Q: What does r²SCAN give for an O atom (bonded to 4 Ga; 2.48 Å from the defect) at an O vacancy (charge 0; the missing O was bonded to 3 Ga; nearest metals Ga at 1.6 Å, Ga at 1.7 Å, Ga at 1.8 Å, Ga at 3.2 Å and Ga at 3.4 Å) in amorphous Ga2O3 (remark: not checked against measurements; a learned potential made the glass; with the core hole its sign may differ)?
A: The initial-state O 1s core-level shift (CLS) from the mean O binding energy in the defect-free film is -0.11 eV and the O 1s BE shift (initial state only, same atom, defective minus pristine) is 0.09 eV.

Q: What does r2SCAN-D4//ωB97X-D3(BJ) give for the gas-phase ion-pair formation e⁻ + ScCp2H → ScCp2⁺ + H⁻ + e⁻ (remark: not checked against measurements)?
A: The thermochemical threshold at 0 K is 7.31 eV.

Q: What does r²SCAN give for an O atom (bonded to 2 Ga and 1 Zn; 3.82 Å from the defect) at an O vacancy (charge +2; the missing O was bonded to 1 In, 1 Ga and 1 Zn; nearest metals Ga at 2.4 Å, Zn at 2.6 Å, In at 2.6 Å, Ga at 2.8 Å and Ga at 2.9 Å) in amorphous In-Ga-Zn oxide (In:Ga:Zn = 1:4:1) (remark: such values missed their lab check; a learned potential made the glass)?
A: The C_Q(¹⁷O) is 5.63 MHz and the quadrupolar asymmetry is 0.50.

Task: estimate the r2SCAN+rVV10 result for zincblende ZnS with 41.7% Cd cation substitution (stress-free, one quasi-random Zn28Cd20S48 cell).
Answer: volume per cation 43.07 Å^3